DFT results

* ZnMg₃Ge₈O₂₀ (Pm): PBEsol E_f -1.93 eV per atom
* LaRuSbO6 (P312): vdW-DF-cx E_f -2.03 eV per atom
* Zn₂Au₂Co₂ZrHf (P4̄m2): LDA (remark: doubtful: it includes the strain energy of another functional's geometry) E_f -0.28 eV per atom
* In₂PdIr₂MnTi₂ (P4̄m2): PET-OMat-S (machine-learned potential) E_f -0.45 eV per atom
* AuNi₈CuSn₂ intermetallic (P3m1): r2SCAN E_f 0.04 eV per atom
* Li₈SnPbO₈ (lithium tin lead oxide) (Amm2): r2SCAN E_f -1.93 eV per atom
* Co₄PtNi intermetallic (P6̄m2): LDA (remark: doubtful: it includes the strain energy of another functional's geometry) E_f 0.08 eV per atom
* LiCsGeF₆ (P312): HSE06 E_f -2.88 eV per atom
* Hf₂ZrW₃N₆ (hafnium zirconium tungsten nitride) (P6̄2m): TPSS E_f -0.93 eV per atom
* VI₃ (vanadium triiodide) (C2/m): LDA (remark: doubtful: it includes the strain energy of another functional's geometry) E_f -0.79 eV per atom; vs measured: VI3 (phase not stated): formation enthalpy -64.7 kcal/mol (298 K)
* Mg₄CdS₂Se₃ (Imm2): HSE06 E_f -1.33 eV per atom
* MgZnLa₂In₂ intermetallic (Cmcm): HSE06 (remark: doubtful: it includes the strain energy of another functional's geometry) E_f -0.43 eV per atom
* MgGeF₆ (magnesium hexafluorogermanate) (P3̄1c): HSE06 (remark: doubtful: it includes the strain energy of another functional's geometry) E_f -3.01 eV per atom
* Al₅InPAs₅ (P3m1): r2SCAN E_f -0.57 eV per atom
* Ag₂PdSe₂ (silver palladium selenide) (Cmc2₁): rev-vdW-DF2 (remark: doubtful: it includes the strain energy of another functional's geometry) E_f -0.13 eV per atom
* KScIn₂Br₆ (potassium scandium indium bromide) (R3): AM05 (remark: doubtful: it includes the strain energy of another functional's geometry) E_f -1.31 eV per atom
* Fe₆O (iron oxide) (P3̄1m): r2SCAN E_f -0.19 eV per atom
* MgScS₂ (magnesium scandium sulfide) (R3̄m): RPA@r2SCAN E_f -1.88 eV per atom
* CCl₂OS (P2₁/c): SevenNet-l3i5+D3(BJ) (machine-learned potential) (remark: doubtful: it relaxed to a cell whose proportions differ from the given one's by over 8%) E_f -0.51 eV per atom
* LaO₂ (lanthanum oxide) (Fm3̄m): RPA@r2SCAN E_f -2.76 eV per atom
* BaAu₂Si (barium gold silicide) (R3m): PBEsol E_f -0.42 eV per atom
* Au₂Cu₃ intermetallic (R3̄m): RPA@r2SCAN E_f 0.02 eV per atom
* YNbNi₂Sn₂ intermetallic (R3m): PBEsol E_f -0.57 eV per atom
* Pt₃Te₂ (platinum telluride) (R32): HSE06 (remark: doubtful: it includes the strain energy of another functional's geometry) E_f -0.41 eV per atom